First-principles data

β-Si3N4, Pt atom occupying a Si lattice site, charge -1, spin 1/2, about C1 symmetry, nucleus: N with 2 Si at 1.71 to 1.72 Å and 1 Pt at 2.04 Å, 2.04 Å from the atom with the most spin
functional: DD-PBE0 on HSE06 geometries
¹⁴N Fermi contact hyperfine constant: 7.25 MHz
¹⁴N dipolar HFCC A_dip (A∥ = A_iso + 2A_dip): 1.95 MHz
e²Qq/h (¹⁴N): -3.71 MHz
Voronoi spin population of the atom: 0.032 electrons